DFT results

compound & symmetry & system & method & calculated bandgap [eV] & expt. \\
\hline
GaP & R-3m & at 12 GPa & PBEsol & 0.50 & GaP (zinc blende, F-43m) at ambient pressure: band gap 2.26 eV (indirect) \\
Sr$_2$ZrRuO$_6$ & C2/m & -1.5% [100] uniaxial strain & PBEsol & 0.00 & - \\
AlBN$_2$ & P$\bar{6}$m2 & - & HSE06 & 3.51 & - \\
ordered Sc$_{0.5}$In$_{0.25}$Al$_{0.25}$N & P2/m & +2.25% [001] uniaxial strain & HSE06 & 2.62 & - \\